Simulation summary

formula  symmetry  method  result
PdSSn  Pca2_1  r2SCAN meta-GGA  formation energy per atom -0.54 eV atom⁻¹
F4Hg2O3S  P2_1/c  HSE06+D3  calculated direct gap E_g^dir 3.03 eV; calculated band gap including spin-orbit coupling 2.82 eV; mass density 6.61 g/cm^3; energy relative to competing phases 25 meV per atom
Al4GaPd4  R-3m  GGA-PBEsol  mean atomic volume 15.1 Å³/atom
NaPSn  R-3m  r²SCAN+rVV10  mass density 3.82 g/cm^3; energy relative to competing phases 10 meV per atom; cohesive energy 3.10 eV atom⁻¹